Within r²SCAN+D3(BJ), Ga$_4$Al$_3$N$_5$As$_2$ (Cm) is found to have an electronic DOS in a window of about ±0.4 eV centered on the Fermi energy of 0.062 states/eV per atom.
Within PBEsol+SOC, YRu2GeAs (I4mm) is found to have an electronic DOS in a window of about ±0.4 eV centered on the Fermi energy of 0.424 states/eV per atom.
Sc$_2$MoAlGa$_2$ (C2/m) was studied in DFT (r2SCAN), where its electronic DOS in a window of about ±0.4 eV centered on the Fermi energy equals 0.637 states/eV per atom, its maximum phonon frequency at Γ (simulation cell) equals 392.4 cm^-1 and its enthalpy of mixing ΔH$_{mix}$ from the R-3m end members Sc$_2$MoAl$_3$ and Sc$_2$MoGa$_3$ equals -8.090 meV per atom.
Ga$_4$Bi$_3$Sb (P-43m) was studied in DFT (r2SCAN), where its electronic DOS in a window of about ±0.4 eV centered on the Fermi energy equals 0.064 states/eV per atom, its maximum phonon frequency at Γ (simulation cell) equals 197.4 cm^-1 and its enthalpy of mixing ΔH$_{mix}$ from the F-43m end members GaSb and GaBi equals 5.169 meV per atom.
NbV$_5$Ir$_2$ (P-4m2) was studied in DFT (r2SCAN), where its electronic DOS in a window of about ±0.4 eV centered on the Fermi energy equals 0.750 states/eV per atom, its maximum phonon frequency at Γ (simulation cell) equals 359.4 cm^-1 and its enthalpy of mixing ΔH$_{mix}$ from the Pm-3n end members Nb$_3$Ir and V$_3$Ir equals 40.03 meV per atom.
TaNb$_2$N$_3$ (P6$_3$/mmc) was studied in WC, where its electronic DOS in a window of about ±0.4 eV centered on the Fermi energy equals 0.217 states/eV per atom.
Within DFT (PBEsol), GaAl$_5$P$_5$Sb (P3m1) is found to have an electronic DOS in a window of about ±0.4 eV centered on the Fermi energy of 0.063 states/eV per atom, a G$_{VRH}$ of 39.50 GPa, a Young's modulus E in the Hill approximation of 101.3 GPa, an elastic constant C$_{11}$ of 133.6 GPa, an elastic constant C$_{12}$ of 51.31 GPa and an elastic constant C$_{13}$ of 43.20 GPa.
Cu$_3$C (R-3c) was studied in DFT-LDA, where its electronic DOS in a window of about ±0.4 eV centered on the Fermi energy equals 0.499 states/eV per atom.